First-principles data

Formula  Symmetry  Functional  ΔH_mix relative to Pd₈Au (I4/mmm) and Pd₈Ag (I4/mmm) [meV/atom]
Pd16AgAu  C2/m  GFN1-xTB (tight binding)  -0.340